First-principles data

| Formula | Space group | Case | experiment | Functional | Calculated VBM–CBM gap [eV] |
|---|---|---|---|---|---|
| Hf₅Rh | C2/m | lattice fixed to that of Ta₅Rh | - | PBEsol+DMFT | 0.0 |
| Li₇TaO₆ | R3 | +1% (101̄0) biaxial strain, out-of-plane dimension fixed | - | GGA-PBEsol | 4.4 |
| KMgBiI₆ | P312 | - | - | r²SCANh | 3.7 |
| Cu₂CdHfSe₄ | P1 | - | - | HSE | 0.9 |
| Kr | Fm-3m | at 8 GPa | Kr (solid) at ambient pressure: band gap = 11.6 eV (direct) | HSE06+D3 | 9.3 |
| PtAu₄Cu₃ | Pmmm | - | - | rVV10 | 0.0 |
| ZrTa2Mo2C5 | C2/m | +3% biaxial strain in the (100) plane, other dimensions held | - | r²SCAN | 0.0 |
| SrAgAsS₄ | I4̄ | - | - | MVS | 2.4 |
| Zr₂CrHf₂Mn | Cmcm | - | - | GGA-PBEsol | 0.0 |
| Ba₃IrO₆ | C2/m | - | - | vdW-DF-cx | 0.0 |
| chalcopyrite copper gallium ditelluride | - | uniaxially strained by +0.5% along [110] | unstrained CuGaTe2 (chalcopyrite, I-42d): band gap = 1.23 eV | r²SCAN | 0.7 |
| Mg2ScPd3 | P4/mmm | - | - | LDA (VWN) | 0.0 |
| Mg4Hf4Cu3AgIn4 | P-43m | - | - | r²SCAN | 0.0 |
| Zr2CrAg | P4/mmm | +2% biaxial strain in the (001) plane, other dimensions held | - | GGA-PBEsol | 0.0 |
| NaFeH₃ | P6₃/mmc | parallel (FM) spin order | - | r²SCAN | 0.0 |
| Ga₅AlP₂Sb₄ | C2 | (001)-plane biaxial strain: -2.4% | - | GGA-PBEsol | 0.5 |